Computed values

According to r2SCAN with HSE06 band edges, interstitial Au in B-Ta2O5 (C2/c) (remark: a further charge may be stable; a lower state may be missing) has a highest stable charge state of 5 e and a q_min (lowest stable charge state) of 1 e.